DFT results

hexagonal AlPd2Y [P63/mmc], Ni(Al), 1 out of 8 by r²SCAN (remark: doubtful) → substitution energy 1.57 eV
triclinic MoNbSe8Ti2 [P1], Sb(Se) (site 1 of 4), 1 out of 32 by r2SCAN+D3(BJ) → substitution energy 2.11 eV
monoclinic Cu6PdPt5 [P2/m], Al(Pt) (next to 8 Cu and 4 Pt), 1 out of 10 by GAM (remark: doubtful: it includes the strain energy of another functional's geometry) → substitution energy -1.58 eV
rhombohedral Mg4MnN8Ta3 [R-3m], P(N) (next to 3 Mg and 3 Ta), 1 out of 16 by MS1 (remark: doubtful: it includes the strain energy of another functional's geometry) → substitution energy 3.84 eV
L12 AlPt3, Si(Al), 1 out of 8 by mBEEF (remark: doubtful: it includes the strain energy of another functional's geometry) → substitution energy 1.61 eV
orthorhombic Cu2Se3Si [Imm2], As(Se) (next to 3 Cu and 1 Si), 1 out of 15 by GGA-PBEsol → substitution energy 0.95 eV
cubic strontium yttrate [Fd-3m], Lu(Y), 1 out of 8 by HSE → substitution energy 0.11 eV
cubic Cu4MgPt [F-43m], Ag(Mg), 1 out of 4 by rev-vdW-DF2 (remark: doubtful: it includes the strain energy of another functional's geometry) → substitution energy 1.22 eV